With DFT-r2SCAN, we obtain for In₂O₃:Ti (Ia-3, 6.25% of In sites, [Ti] = 1.9×10²¹ cm⁻³) (periodic array of neutral dopants, site beside 6 O, at the undoped r2SCAN lattice, site symmetry 2) (remark: not checked against measurements; another form is close in energy, and other methods may prefer it) a fractional lattice constant change divided by dopant number density of -0.83 Å^3 and a computed lattice-strain component of ΔE_g upon doping of 0.027 eV.
With DFT-r2SCAN, we obtain for In2O3 (Ia-3) with Lu on 6.25% of the In sites (1.9×10²¹ cm⁻³) (periodic array of neutral dopants, site beside 6 O, at the undoped r2SCAN lattice, site symmetry 2) (remark: not checked against measurements; another form is close in energy, and other methods may prefer it) a fractional lattice constant change divided by dopant number density of 0.43 Å^3 and a computed lattice-strain component of ΔE_g upon doping of -0.014 eV.
Calculations on hexagonal SiC (4H, P6₃mc) with 3.0×10²¹ P atoms/cm³ occupying 6.25% of the C positions (periodic array of neutral dopants, site beside 4 Si (hexagonal), at the undoped r2SCAN lattice, site symmetry 3m) with DFT-r2SCAN (remark: not checked against measurements; another form is close in energy, and other methods may prefer it) yield a fractional lattice constant change divided by dopant number density of 4.14 Å^3 and a computed lattice-strain component of ΔE_g upon doping of -0.009 eV.